DFT results

## RhFeNi2O6 in R3, R3 ordering, 50% unlike pairs
PBEsol results
remark: doubtful
density of states within about 0.4 eV of the Fermi energy: 0.620 states/eV per atom
spin polarisation near the Fermi level: -43.97 %
max. atomic spin moment ms: 1.499 μ_B
energy measured from that of the R3 ordering with an unlike-pair fraction of 100%: 1.836 meV atom⁻¹

## Sc3SiSe2 in C2/m, Immm order
r²SCAN results
density of states within about 0.4 eV of the Fermi energy: 0.344 states/eV per atom
E − E(C2/c ordering): 2.181 meV atom⁻¹

## SbTeSe4 in C2/c
OFR2 results
density of states within about 0.4 eV of the Fermi energy: 0.369 states/eV per atom

## Mg3HfTi2Ag6 in Cmmm, ε = +2% along [100], all other strain components zero
HISS results
density of states within about 0.4 eV of the Fermi energy: 0.387 states/eV per atom
spin polarisation near the Fermi level: 2.56 %
max. atomic spin moment ms: 1.357 μ_B

## MgHg5Se6 in R32, cell parameters taken from MgPb5Se6
LAK results
density of states within about 0.4 eV of the Fermi energy: 0.309 states/eV per atom

## Zr2FeIr in P4/mmm, spins 120° spiral
LDA results
density of states within about 0.4 eV of the Fermi energy: 0.787 states/eV per atom
max. atomic spin moment ms: 1.045 μ_B

## MnCu2Zn in P4/mmm, (001) in-plane biaxial strain of -1.5%, no out-of-plane cell relaxation
HSE06 results
density of states within about 0.4 eV of the Fermi energy: 0.276 states/eV per atom
max. atomic spin moment ms: 4.116 μ_B

## CeNiAlGa3 in Cmcm, on the lattice of CeNiAlSi3
PBEsol results
density of states within about 0.4 eV of the Fermi energy: 1.208 states/eV per atom

## FeSnPb in Ima2, AFM, alternating (001) planes
rMS-RPBEl results
density of states within about 0.4 eV of the Fermi energy: 0.479 states/eV per atom
max. atomic spin moment ms: 2.576 μ_B

## Hf2Zr3Se4Te6 in Cm, -4.5% uniaxial strain along [100], other dimensions held
rev-vdW-DF2 results
density of states within about 0.4 eV of the Fermi energy: 0.299 states/eV per atom
ΔE vs. the undeformed cell: 14.18 meV atom⁻¹
uniaxial stress (+ tensile, − compressive): -3.832 GPa

## SnSi6CGe6 in Cm
TASK results
density of states within about 0.4 eV of the Fermi energy: 0.055 states/eV per atom

## WMoCo8Al2 in P3m1
HISS results
density of states within about 0.4 eV of the Fermi energy: 0.331 states/eV per atom
spin polarisation near the Fermi level: 0.35 %
max. atomic spin moment ms: 1.977 μ_B

## PtNi3Si4 in Cmc21
optB88-vdW results
density of states within about 0.4 eV of the Fermi energy: 0.294 states/eV per atom

## Rh6PdCu in C2/m, (001) in-plane biaxial strain of +1.5%, no out-of-plane cell relaxation
HSE06 results
density of states within about 0.4 eV of the Fermi energy: 0.905 states/eV per atom

## Fe2Pt3Pd7 in C2/m, strained +3.6% in shear between [010] and [100]
vdW-DF-cx results
density of states within about 0.4 eV of the Fermi energy: 1.035 states/eV per atom
spin polarisation near the Fermi level: -22.17 %
max. atomic spin moment ms: 3.213 μ_B

## HfNb6C2N5 in Imm2
r2SCAN+SOC results
density of states within about 0.4 eV of the Fermi energy: 0.402 states/eV per atom

## Zn3HfSnO7 in I4mm
PBEsol results
density of states within about 0.4 eV of the Fermi energy: 0.318 states/eV per atom

## Ag3Te6BrCl2 in P1, pressure: 3 GPa
r²SCAN results
remark: doubtful: the average over energy may be far from the value at the Fermi level itself, and can even change the other way
density of states within about 0.4 eV of the Fermi energy: 0.212 states/eV per atom

## FeGa5 in I4/mcm
r²SCAN results
density of states within about 0.4 eV of the Fermi energy: 0.391 states/eV per atom
spin polarisation near the Fermi level: -36.90 %
Voigt–Reuss–Hill shear modulus: 44.33 GPa
aggregate Young's modulus Y (VRH): 112.9 GPa
C11: 147.9 GPa
C12: 40.78 GPa

## PbSi7C3Ge5 in R3m, pressure: 12 GPa
r²SCAN results
density of states within about 0.4 eV of the Fermi energy: 0.104 states/eV per atom

## C14 Laves phase URe2, +3% [0001] uniaxial strain
r²SCAN results
density of states within about 0.4 eV of the Fermi energy: 1.639 states/eV per atom
uniaxial stress (+ tensile, − compressive): 5.024 GPa

## Pd6CuAuIn2 in P-1, (001) biaxial strain, ε = -0.8%
HSE06 results
density of states within about 0.4 eV of the Fermi energy: 0.269 states/eV per atom
ΔE vs. the undeformed cell: 1.749 meV atom⁻¹
average in-plane normal stress (+ tensile, − compressive): -2.304 GPa

## Nb3W6Ta2Mo in Immm
PBEsol results
density of states within about 0.4 eV of the Fermi energy: 0.568 states/eV per atom

## Ag2PF8 in C2/m
OFR2 results
density of states within about 0.4 eV of the Fermi energy: 0.243 states/eV per atom